Simulation summary

[r2SCAN+U, averaged at 300 K] FeCuLa2O6 (space group R-3, rhombohedral): average hole effective mass = 0.58 mₑ
[r2SCAN+rVV10] PdCs2Sb2 (space group Cmcm, orthorhombic), temperature: 300: largest principal value of the r2SCAN BTE lattice thermal conductivity tensor at room temperature = 0.57 W/(m·K), smallest eigenvalue of the κL tensor at room temperature (r2SCAN-BTE) = 0.27 W/(m·K), κL anisotropy (max/min) at room temperature from the r²SCAN phonon BTE = 2.09, average lattice thermal conductivity κL at room temperature without isotope scattering (Boltzmann transport equation, r2SCAN) = 0.39 W/(m·K), average phonon linewidth-to-frequency ratio at room temperature from the Boltzmann transport equation with r2SCAN = 5.3 %, fraction of the phonon thermal conductivity carried by interband tunneling at room temperature (r2SCAN BTE) = 20 %
[HSE06 with spin-orbit coupling] VTl3S4 (space group I-43m, cubic): theoretical electronic band gap = 2.59 eV [observed: band gap 1.76 eV (cubic, photoconductivity)]
[r2SCAN+rVV10] Nb2SbO7F (space group Cmmm, orthorhombic): magnetization M = 0.00 μB/atom